Calculated properties

Cs2Zr7Ta2C6Bi4 in P-3 by r2SCAN meta-GGA -> atomic volume 22.3 A^3/atom
Ca6Bi2S3 in C2/m, (10-1) surface by r2SCAN+rVV10 -> VBM depth below vacuum 3.52 eV
potassium thorium phosphate (KTh2(PO4)3) in R-3c by r2SCAN meta-GGA -> rigidity modulus 29 GPa, E 78 GPa
SrRu2Al2B in P4/mmm by r2SCAN meta-GGA -> net magnetization 0.00 Bohr magnetons per atom